First-principles data

| Compound | Symmetry | System | Functional | Remark | Result |
|---|---|---|---|---|---|
| ZrGe2Si3N8 | Pm | - | PBEsol | - | mh* (harmonic average over directions) 1.275 m_e; largest normal-mode wavenumber at the simulation cell's Brillouin-zone center 1034 cm⁻¹; energy of mixing ΔE_mix (reference states: Ge3Si3N8 and Zr3Si3N8, both in space group Pm) 26.58 meV per atom |
| orthorhombic AlIn2ScN4 | #47 | - | PBE | doubtful | mh* (harmonic average over directions) 0.504 m_e |
| Ge4STe2Se | Pm | - | rVV10 | - | mh* (harmonic average over directions) 0.572 m_e; G_Hill 12.23 GPa; isotropic Young's modulus in the Voigt–Reuss–Hill (VRH) scheme 31.71 GPa; largest normal-mode wavenumber at the simulation cell's Brillouin-zone center 276.1 cm⁻¹; Voigt-Reuss-Hill Poisson ratio ν_VRH 0.296 |
| cubic CaLiH3 | #221 | - | r2SCAN | - | mh* (harmonic average over directions) 0.314 m_e |
| monoclinic BiSbS3 | #11 | ultrathin sheet, thickness 1 layer | LDA | doubtful | mh* (harmonic average over directions) 0.776 m_e |
| MgCdCl4 | P2/c | - | PBE+D3(BJ) | doubtful | mh* (harmonic average over directions) 3.007 m_e |
| Zn2AsI | P3m1 | - | PBEsol | doubtful: the gap is so narrow that the bands may be inverted | mh* (harmonic average over directions) 0.134 m_e |
| rhombohedral CdPbSSe | #160 | - | PBEsol | - | mh* (harmonic average over directions) 0.559 m_e |
| InGaSeTe | R3m | sheet, 2 layers | PBE+D3 | doubtful: the gap is so narrow that the bands may be inverted | mh* (harmonic average over directions) 0.236 m_e |
| monoclinic Li3PSe3S | #8 | - | LDA | - | mh* (harmonic average over directions) 0.913 m_e; G_Hill 10.12 GPa; isotropic Young's modulus in the Voigt–Reuss–Hill (VRH) scheme 27.59 GPa; largest normal-mode wavenumber at the simulation cell's Brillouin-zone center 513.2 cm⁻¹; energy of mixing ΔE_mix (reference states: Li3PS4 and Li3PSe4, both in space group I-42m) 0.725 meV per atom; Voigt-Reuss-Hill Poisson ratio ν_VRH 0.363 |
| orthorhombic Nb2SbO7F | #38 | - | PBE | - | mh* (harmonic average over directions) 1.870 m_e |
| GeO | P4/nmm | sheet, 3 layers | r²SCAN+rVV10 | - | mh* (harmonic average over directions) 1.625 m_e |
| trigonal Cd2MgPAs | #156 | - | GLLB-SC | - | mh* (harmonic average over directions) 0.485 m_e |
| orthorhombic RuSeTe | #31 | - | RPBE | - | mh* (harmonic average over directions) 0.627 m_e |
| orthorhombic YLaO2I2 | #74 | - | PBE+D3(BJ) | doubtful | mh* (harmonic average over directions) 0.627 m_e |
| triclinic Al2GaInO6 | #1 | - | PBEsol | doubtful: it relaxed to a cell whose proportions differ from the given one's by over 8% | mh* (harmonic average over directions) 4.306 m_e |
| rhombohedral NbTaLiNaO6 | #146 | - | LDA | - | mh* (harmonic average over directions) 2.880 m_e |
| trigonal Zn6Se2STe3 | #157 | - | LDA | - | mh* (harmonic average over directions) 0.210 m_e |
| cubic ordered ZnTe0.25Se0.75 | #215 | - | rev-vdW-DF2 | - | mh* (harmonic average over directions) 0.173 m_e |
| hexagonal BN | #187 | ultrathin sheet, 2 layers thick | LDA | - | mh* (harmonic average over directions) 1.289 m_e |
| InGa2AsP2 | Cc | - | AM05 | - | mh* (harmonic average over directions) 0.157 m_e |
| orthorhombic SrCsCl3 | #63 | - | PBE+D3(BJ) | - | mh* (harmonic average over directions) 1.772 m_e |
| rhombohedral ordered Ga0.2Al0.8P | #160 | - | PBE | - | mh* (harmonic average over directions) 0.318 m_e |
| trigonal Al3Ga3As3Sb2P | #157 | - | LDA | - | mh* (harmonic average over directions) 0.183 m_e; G_Hill 40.60 GPa; isotropic Young's modulus in the Voigt–Reuss–Hill (VRH) scheme 102.0 GPa; largest normal-mode wavenumber at the simulation cell's Brillouin-zone center 395.8 cm⁻¹; energy of mixing ΔE_mix (reference states: GaAlAsSb and GaAlAsP, both in space group P3m1) -6.731 meV per atom; Voigt-Reuss-Hill Poisson ratio ν_VRH 0.257 |
| rhombohedral AgLaF4 | #166 | - | PBEsol | doubtful | mh* (harmonic average over directions) 3.581 m_e |
| rhombohedral Al4PAs2Sb | #160 | - | PBE | - | mh* (harmonic average over directions) 0.261 m_e; G_Hill 37.59 GPa; isotropic Young's modulus in the Voigt–Reuss–Hill (VRH) scheme 94.37 GPa; elastic constant C11 120.2 GPa; elastic constant C12 38.38 GPa |
| ZnSiN2 | P3m1 | - | GLLB-SC | - | mh* (harmonic average over directions) 0.730 m_e |
| orthorhombic SnHfS4 | #74 | - | PBEsol | - | mh* (harmonic average over directions) 0.327 m_e |
| SnGeTi2O8 | Pmmm | - | PBEsol | - | mh* (harmonic average over directions) 1.615 m_e; G_Hill 107.3 GPa; isotropic Young's modulus in the Voigt–Reuss–Hill (VRH) scheme 276.3 GPa; largest normal-mode wavenumber at the simulation cell's Brillouin-zone center 812.6 cm⁻¹ |
| cubic Sn3Au4Sc4Ge | #215 | - | SCAN | - | mh* (harmonic average over directions) 0.283 m_e; energy of mixing ΔE_mix (reference states: ScAuSn and ScAuGe, both in space group F-43m) 9.438 meV per atom |
| monoclinic Ti2ZrHfO8 | #6 | - | optB88-vdW | - | mh* (harmonic average over directions) 2.029 m_e |
| monoclinic CdZn2Mg4O7 | #12 | - | PBEsol | - | mh* (harmonic average over directions) 1.216 m_e |